DFT results

* amorphous La2Si2O7, reaction Si-O + H2S → Si-SH + H-O of one molecule with one Si-O bond, at one 1.66 Å bond picked as typical, with the attacked Si bonded to 4 O, and the leaving O to 2 Si at an angle of 118° to the bond: r2SCAN+rVV10 (remark: this method missed its lab check on reaction energies; a learned potential made the glass; other bonds change too; the search is unsure in glasses with a metal) ΔGr (T = 25 °C, pi = 1 bar for every gas) 2.36 eV, ΔGr (T = 400 °C, pi = 1 bar for every gas) 3.00 eV, ΔGr (T = 900 °C, pi = 1 bar for every gas) 3.82 eV
* a-Ta₃N₅, reaction Ta-N + H2 → Ta-H + H-N of one molecule with one Ta-N bond, at one 2.15 Å bond picked as typical, with the attacked Ta bonded to 6 N, and the leaving N to 4 Ta at angles of 77°, 103° and 163° to the bond: r2SCAN+rVV10 (remark: this method missed its lab check on reaction energies; a learned potential made the glass; the search is unsure in glasses with a metal; the attacked bond doesn't fully break) ΔGr (T = 25 °C, pi = 1 bar for every gas) 1.25 eV, ΔGr (T = 400 °C, pi = 1 bar for every gas) 1.77 eV, ΔGr (T = 900 °C, pi = 1 bar for every gas) 2.48 eV